compound & system & theory & remark & harmonic frequency ω [cm⁻¹] & harmonic frequency with H replaced by D [cm⁻¹] \\
\hline
α-cristobalite SiO2(101) with 4.9 single silanols per nm² & band of the O-H stretch of hydrogen-bonded OH bonded to Si (the lower in wavenumber of 2 such; one mode per cell) at the reacting site after the step O-H* + SiMe3(OEt) → O-SiMe2(OEt)* + CH4, 1.6 nm² cell & r²SCAN+rVV10 & such values missed their lab check in r2SCAN+rVV10; the product may have lower forms & 3434 & 2503 \\